{"compound": "a-Zr0.7P0.3O2.15–4H-SiC interface", "method": "r2SCAN", "remark": "a learned potential made the glass", "insulator density [g/cm³]": 4.00, "insulator's optical permittivity": 3.43}
{"compound": "a-Al0.6B0.4O1.5–GaN interface", "method": "r2SCAN", "remark": "a learned potential made the glass", "insulator density [g/cm³]": 2.36, "insulator's optical permittivity": 2.34}
{"compound": "a-BeSiO3–GaN interface", "method": "r2SCAN", "remark": "a learned potential made the glass", "insulator density [g/cm³]": 2.25, "insulator's optical permittivity": 2.29}
{"compound": "a-Al0.5Y0.5O1.09N0.27–GaN interface", "method": "r2SCAN", "remark": "a learned potential made the glass", "insulator density [g/cm³]": 4.07, "insulator's optical permittivity": 3.61}
{"compound": "a-Al0.5Ta0.5O1.71N0.19–4H-SiC interface", "method": "r2SCAN", "remark": "a learned potential made the glass", "insulator density [g/cm³]": 5.73, "insulator's optical permittivity": 3.68}
{"compound": "a-Ca2La2O5–4H-SiC interface", "method": "r2SCAN", "remark": "a learned potential made the glass", "insulator density [g/cm³]": 4.47, "insulator's optical permittivity": 3.62}
{"compound": "amorphous Al0.5Hf0.5O1.07N0.46 on GaN", "method": "r2SCAN", "remark": "a learned potential made the glass", "insulator density [g/cm³]": 6.77, "insulator's optical permittivity": 4.16}
{"compound": "amorphous Ta0.9Al0.1O2.4 on 4H-SiC", "method": "r2SCAN", "remark": "a learned potential made the glass", "insulator density [g/cm³]": 6.53, "insulator's optical permittivity": 3.79}